compound & case & functional & remark & change in atomic-sphere s occupancy Δns (same atom, with the defect minus without) \\
\hline
amorphous InGaZnO4 (a-InGaZnO4) & Zn atom (with a share of the trapped electrons; neighbours O at 1.92 and 1.95 Å; nearest metal Ga at 2.40 Å; 4.44 Å from the defect) at an O vacancy holding one H (charge -1; as H on metal; the missing O was bonded to 2 Ga and 2 Zn; nearest metals Zn at 2.0 Å, Ga at 2.0 Å, Zn at 2.0 Å, Ga at 2.4 Å and Zn at 3.3 Å) & r²SCAN & a learned potential made the glass; metals trap two of the electrons, and in HSE06 such forms are almost never as stable as charge +1 & 0.10 \\